| Crystal | Space group | Functional | Result |
|---|---|---|---|
| Ac2SiI2 | R-3m | r2SCAN+rVV10 | mean phonon frequency (Ac) 77 cm-1; mean phonon frequency (Si) 220 cm-1; mean phonon frequency (I) 71 cm-1 |
| LaAgSb<sub>2</sub> | P4/nmm | r2SCAN+rVV10 | mean phonon frequency (La) 108 cm-1; mean phonon frequency (Ag) 87 cm-1; mean phonon frequency (Sb) 106 cm-1 |
| Cd8Te7Se | F-43m | r2SCAN+rVV10 | mean phonon frequency (Cd) 95 cm-1; mean phonon frequency (Te) 108 cm-1; mean phonon frequency (Se) 138 cm-1 |
| Mn<sub>2</sub>CrGeS<sub>6</sub> | R3 | r²SCAN | mean phonon frequency (Mn) 186 cm-1; mean phonon frequency (Cr) 215 cm-1; mean phonon frequency (Ge) 130 cm-1; mean phonon frequency (S) 230 cm-1 |
| LiHoS<sub>2</sub> | R-3m | r²SCAN | mean phonon frequency (Li) 194 cm-1; mean phonon frequency (Ho) 109 cm-1; mean phonon frequency (S) 231 cm-1 |
| AgScTiS4 | Imma | r²SCAN | mean phonon frequency 207 cm-1; Debye temperature of the mean phonon frequency 396 K; zero point energy 38.4 meV/atom; isochoric specific heat at 298 K 0.482 J/(g K) |
| Ag<sub>6</sub>HfF<sub>12</sub> | R-3 | r²SCAN | mean phonon frequency (Ag) 99 cm-1; mean phonon frequency (Hf) 150 cm-1; mean phonon frequency (F) 221 cm-1 |
| Ca<sub>4</sub>Ru<sub>6</sub>O<sub>19</sub> | I23 | r²SCAN | mean phonon frequency (Ca) 169 cm-1; mean phonon frequency (Ru) 250 cm-1; mean phonon frequency (O) 432 cm-1 |
| Sn3W(PO4)6 | R3 | r²SCAN | mean phonon frequency (Sn) 216 cm-1; mean phonon frequency (W) 215 cm-1; mean phonon frequency (P) 653 cm-1; mean phonon frequency (O) 521 cm-1 |
| ZrFeIrAl | F-43m | r²SCAN | mean phonon frequency (Zr) 220 cm-1; mean phonon frequency (Fe) 213 cm-1; mean phonon frequency (Ir) 138 cm-1; mean phonon frequency (Al) 292 cm-1 |
| AgPtF<sub>6</sub> | P-1 | r²SCAN | mean phonon frequency (Ag) 131 cm-1; mean phonon frequency (Pt) 189 cm-1; mean phonon frequency (F) 315 cm-1 |
| calcium hydride iodide | P4/nmm | r2SCAN+rVV10 | mean phonon frequency (Ca) 171 cm-1; mean phonon frequency (H) 899 cm-1; mean phonon frequency (I) 78 cm-1 |
| orthorhombic CaHfO3 | Pnma | r²SCAN | mean phonon frequency (Ca) 210 cm-1; mean phonon frequency (Hf) 164 cm-1; mean phonon frequency (O) 413 cm-1 |
| YNiIn<sub>2</sub> | Cmcm | r²SCAN | mean phonon frequency (Y) 126 cm-1; mean phonon frequency (Ni) 156 cm-1; mean phonon frequency (In) 119 cm-1 |
| Gd<sub>2</sub>IrO<sub>6</sub> | P2<sub>1</sub>2<sub>1</sub>2<sub>1</sub> | r²SCAN | mean phonon frequency (Gd) 129 cm-1; mean phonon frequency (Ir) 202 cm-1; mean phonon frequency (O) 425 cm-1 |
| CaMn7O12 | Im-3 | r2SCAN+U | mean phonon frequency 343 cm-1; Debye temperature of the mean phonon frequency 657 K; widest phonon gap 0 cm-1; zero point energy 63.7 meV/atom; isochoric specific heat at 298 K 0.634 J/(g K) |
| PdZrF<sub>6</sub> | P-31c | r²SCAN | mean phonon frequency (Pd) 159 cm-1; mean phonon frequency (Zr) 231 cm-1; mean phonon frequency (F) 282 cm-1 |
| Sr<sub>2</sub>MgP<sub>2</sub> | Cmc2<sub>1</sub> | r2SCAN+rVV10 | mean phonon frequency (Sr) 116 cm-1; mean phonon frequency (Mg) 244 cm-1; mean phonon frequency (P) 225 cm-1 |
| ZnIn<sub>2</sub>SnAs<sub>4</sub> | I-42m | r2SCAN+rVV10 | mean phonon frequency (Zn) 143 cm-1; mean phonon frequency (In) 123 cm-1; mean phonon frequency (Sn) 135 cm-1; mean phonon frequency (As) 174 cm-1 |
| CsHoCoSe<sub>3</sub> | Cmcm | r2SCAN+rVV10 | mean phonon frequency (Cs) 59 cm-1; mean phonon frequency (Ho) 101 cm-1; mean phonon frequency (Co) 171 cm-1; mean phonon frequency (Se) 141 cm-1 |
| C<sub>4</sub>H<sub>8</sub>CuN<sub>2</sub>O<sub>6</sub> | P2<sub>1</sub>/c | r2SCAN+rVV10 | mean phonon frequency (N) 623 cm-1; mean phonon frequency (H) 1678 cm-1; mean phonon frequency (Cu) 204 cm-1; mean phonon frequency (C) 902 cm-1; mean phonon frequency (O) 481 cm-1 |
| CaZnGeO<sub>4</sub> | Cmcm | r²SCAN | mean phonon frequency (Ca) 238 cm-1; mean phonon frequency (Zn) 175 cm-1; mean phonon frequency (Ge) 294 cm-1; mean phonon frequency (O) 451 cm-1 |
| CsNdS<sub>2</sub> | P6<sub>3</sub>/mmc | r2SCAN+rVV10 | mean phonon frequency (Cs) 66 cm-1; mean phonon frequency (Nd) 110 cm-1; mean phonon frequency (S) 206 cm-1 |
| BaSr2RhO5 | Immm | r²SCAN | mean phonon frequency (Ba) 89 cm-1; mean phonon frequency (Sr) 157 cm-1; mean phonon frequency (Rh) 255 cm-1; mean phonon frequency (O) 363 cm-1 |
| ordered Mn<sub>2</sub>Ga<sub>0.5</sub>Al<sub>0.5</sub> | P-1 | r²SCAN | mean phonon frequency (Mn) 172 cm-1; mean phonon frequency (Ga) 153 cm-1; mean phonon frequency (Al) 265 cm-1 |
| BaPd(PO<sub>4</sub>)<sub>2</sub> | R-3 | r²SCAN | mean phonon frequency (Ba) 86 cm-1; mean phonon frequency (Pd) 269 cm-1; mean phonon frequency (P) 620 cm-1; mean phonon frequency (O) 507 cm-1 |
| ordered Hf<sub>0.5</sub>Ti<sub>0.5</sub>S<sub>2</sub> | P2/m | r2SCAN+rVV10 | mean phonon frequency (Hf) 109 cm-1; mean phonon frequency (Ti) 189 cm-1; mean phonon frequency (S) 258 cm-1 |
| TiCoRuAl | F-43m | r²SCAN | mean phonon frequency (Ti) 268 cm-1; mean phonon frequency (Co) 220 cm-1; mean phonon frequency (Ru) 204 cm-1; mean phonon frequency (Al) 326 cm-1 |
| lithium decahydro-closo-decaborate | P6<sub>4</sub>22 | r²SCAN | mean phonon frequency (Li) 265 cm-1; mean phonon frequency (B) 703 cm-1; mean phonon frequency (H) 1370 cm-1 |
| MgCdZn2S4 | I-42m | r²SCAN | mean phonon frequency (Mg) 268 cm-1; mean phonon frequency (Cd) 103 cm-1; mean phonon frequency (Zn) 143 cm-1; mean phonon frequency (S) 259 cm-1 |
| Ho(SeO3)Cl | Pnma | r²SCAN | mean phonon frequency (Ho) 132 cm-1; mean phonon frequency (Se) 259 cm-1; mean phonon frequency (Cl) 146 cm-1; mean phonon frequency (O) 434 cm-1 |
| NdZn<sub>5</sub> | P6/mmm | r²SCAN | mean phonon frequency (Nd) 100 cm-1; mean phonon frequency (Zn) 137 cm-1 |